DFT results

Q: What does PBEsol (partly with r²SCAN force constants) + T-matrix and Boltzmann transport give for Se on a lattice site (Se_Si) in Si-I (charge +1, 1 unpaired electron, no free-carrier scattering, 1e20 defects/cm³) (remark: the same calculation in r2SCAN missed its lab check on dopants that give free carriers; leaves out scattering by the defect's spin or reorientation; from a small supercell, whose images affect the defect strongly)?
A: The mean phonon-defect scattering rate from the force-constant change alone (1 THz) is 0.19 ns⁻¹, the mean phonon-defect scattering rate from the force-constant change alone (1.5 THz) is 1.1 ns⁻¹, the mean phonon-defect scattering rate from the force-constant change alone (2 THz) is 4.5 ns⁻¹, the mean phonon-defect scattering rate from the force-constant change alone (3 THz) is 91 ns⁻¹, the mean phonon-defect scattering rate from the force-constant change alone (4 THz) is 73 ns⁻¹ and the mean phonon-defect scattering rate from the force-constant change alone (6 THz) is 55 ns⁻¹.

Q: What does ωB97M-V//r²SCAN+rVV10 give for the reaction Al* + BF3(g) → [1 B in Al's place]* + AlF3(g) at a top Al atom (originally bonded to 3 O) on bare a-Al₂O₃ (1.11 nm² cell) (remark: not checked against measurements; one patch of a glass that a learned potential made)?
A: The reaction energy of the conversion is -0.22 eV.

Task: estimate the ωB97M-V//r²SCAN+rVV10 result for SnCl₄ on hydroxylated α-quartz SiO₂(0001) with 9.7 geminal (Q2) silanols per nm² (coverage 0.70 per nm², intact) (remark: the same calculation in r2SCAN+rVV10 missed its lab check).
Answer: adsorption energy (negative if bound) -0.64 eV

Task: estimate the r²SCAN ΔSCF on r²SCAN+rVV10 geometries result for a C atom (bonded to 3 H and O) of intact adsorbed MeOH on Ru(0001)-(2×2) with 0.25 ML of O in hcp sites (coverage 0.99 per nm²).
Answer: core-level C 1s binding energy (from the Fermi level, calibrated to one measured line) 286.34 eV

Task: estimate the r²SCAN+rVV10 result for the AbA BcB AbA polytype of 3-layer MoSe₂ (sites lettered from the bottom, anions in capitals) (remark: not checked against measurements).
Answer: mean electrostatic potential at layer 2's atoms minus layer 1's (from the bottom) -38.8 mV, electron transfer upward from layer 1 to layer 2 1.43 ×10¹² cm⁻², mean electrostatic potential at layer 3's atoms minus layer 2's (from the bottom) 38.8 mV and electron transfer upward from layer 2 to layer 3 -1.43 ×10¹² cm⁻²

Q: What does RPBE on r²SCAN geometries give for an extra Sn atom in amorphous Ta4N5 (relaxed from the largest voids, mean over sites) (remark: not checked against measurements; a learned potential made the glass; the glass settled further at some sites)?
A: The solution energy (against bulk Sn) is 2.09 eV.

Task: estimate the transition-state theory on r²SCAN+rVV10 result for one N2 molecule in OSG network (SiCOH) of composition Si₂₇C₁₈O₄₅H₅₄ with 1.5 silicon atoms per CH3 group (remark: not checked against measurements; the glass is a bond-switching model; uncertain by an order of magnitude or more; a real film may be far more permeable; in some cells the top is approximate, as no saddle converged, or the gas only turns or shifts at the saddle, or what the saddle joins is unconfirmed, or one of the path's saddles is unconfirmed, so the barrier may be too low).
Answer: log10 of the permeability in mol/(m s Pa) (dilute gas, 25 °C, median over 5 cells) -17.6, log10 of the permeability in mol/(m s Pa) (dilute gas, 200 °C, median over 5 cells) -16.4 and log10 of the permeability in mol/(m s Pa) (dilute gas, 400 °C, median over 5 cells) -15.7

Task: estimate the r²SCAN + Kubo-Greenwood on PBEsol geometries result for C atoms dispersed at random in the lattice interstices of CuAl₂ in I4/mcm, no. 140 (6.2 per 100 lattice sites, atoms at rest, averaged over directions) (remark: not checked against measurements).
Answer: residual resistivity 58.3 μΩ cm and residual resistivity per defect concentration 9.4 μΩ cm per % of sites